r²SCAN predicts that Cu at the Σ3 (112)[1-10] symmetric tilt grain boundary in bcc W (one solute atom per 0.74 nm²) (remark: not checked against measurements) has a FS segregation energy with the solute in its most stable site on either fracture surface, substitutional site in bulk W as zero (negative = bound) of -1.70 eV.